| formula | symmetry | case | functional | remark | result | lab value |
|---|---|---|---|---|---|---|
| Cd₆S₂Se₃Te | P3m1, No. 156 | - | HSE06 | - | calculated max. energy gap near EF 0.704 eV; calculated HOMO-LUMO gap 0.704 eV | - |
| monoclinic WO3 | P21/c | - | vdW-DF2 | - | calculated max. energy gap near EF 1.867 eV; calculated HOMO-LUMO gap 1.867 eV | band gap = 2.7 eV |
| In₅AlP₄Sb₂ | P1, No. 1 | tin atom occupying an indium lattice site (SnIn) (site 1 of 5), 1 in every 20 substituted | HSE06 | - | calculated max. energy gap near EF 0.538 eV; calculated HOMO-LUMO gap 0.000 eV | - |
| zincblende beryllium sulfide | - | iridium atom occupying a beryllium lattice site (IrBe), 1 in every 27 substituted | rev-vdW-DF2 | doubtful | calculated max. energy gap near EF 1.117 eV | undoped BeS (F-43m): band gap = 5.5 eV |